DFT results

crystal & symmetry & method & result \\
\hline
Y3In4Al2 & C2/m & r2SCAN & mean distance from the In site to its 3 nearest neighbours 2.778 Å \\
Cd4MgO5 & I4/m, No. 87 & r2SCAN & density 7.370 g/cm³; mean distance to the nearest neighbour 2.226 Å; lattice constant a 7.335 Å; lattice constant c 4.640 Å; mean distance from the Mg site to its 5 nearest neighbours 2.183 Å \\